Simulation summary

Q: What does optB86b-vdW give for orthorhombic KNaTaNbO6 (Pmmm) (remark: doubtful: it includes the strain energy of another functional's geometry)?
A: The mixing energy relative to Na2TaNbO6 and K2TaNbO6 in the P4/m structure is 9.976 meV atom⁻¹.